{"formula": "tetragonal Ca3Pd4Y", "sg": "P4/mmm, No. 123", "xc": "r2SCAN meta-GGA", "E_form [eV per atom]": -0.74}
{"formula": "hexagonal SbSc2Te", "sg": "P6_3/mmc, No. 194", "xc": "r²SCAN+rVV10", "E_form [eV per atom]": -1.29}
{"formula": "tetragonal Co4GdSn6", "sg": "I-42m, No. 121", "xc": "r2SCAN meta-GGA", "E_form [eV per atom]": -0.12}
{"formula": "triclinic MgO16SrZr7", "sg": "P1, No. 1", "xc": "DFT-LDA", "E_form [eV per atom]": -3.66}
{"formula": "orthorhombic Cd24HgMg7Te32", "sg": "Fmm2, No. 42", "xc": "HSEsol", "E_form [eV per atom]": -0.64}
{"formula": "tetragonal AlCa2O4", "sg": "I4/mmm, No. 139", "xc": "r²SCAN+rVV10", "E_form [eV per atom]": -3.03}
{"formula": "melilite-type Be2O7SiY2", "xc": "r2SCAN meta-GGA", "E_form [eV per atom]": -3.45}
{"formula": "monoclinic Li6O7V2", "sg": "C2/c, No. 15", "xc": "r²SCAN+rVV10", "E_form [eV per atom]": -2.44}
{"formula": "tetragonal BCuHg2S4", "sg": "I-4, No. 82", "xc": "r²SCAN+rVV10", "E_form [eV per atom]": -0.32}
{"formula": "monoclinic O9V3Zr", "sg": "Cc, No. 9", "xc": "r²SCAN+U", "E_form [eV per atom]": -2.67}
{"formula": "monoclinic Mg15Nb32O96Pb", "sg": "C2, No. 5", "xc": "r2SCAN meta-GGA", "E_form [eV per atom]": -2.96}
{"formula": "trigonal AlBiO6Te", "sg": "P312, No. 149", "xc": "r²SCAN+rVV10", "E_form [eV per atom]": -1.90}
{"formula": "tetragonal CuIn2LiS4", "sg": "I-4, No. 82", "xc": "r2SCAN meta-GGA", "E_form [eV per atom]": -0.89}
{"formula": "PdAs2", "sg": "Pa-3", "xc": "r²SCAN+rVV10", "E_form [eV per atom]": -0.37}
{"formula": "CePt3Al2", "sg": "P6/mmm", "xc": "r2SCAN meta-GGA", "E_form [eV per atom]": -1.14}
{"formula": "Hf3TaRu4", "sg": "Im-3m", "xc": "r2SCAN meta-GGA", "E_form [eV per atom]": -0.73}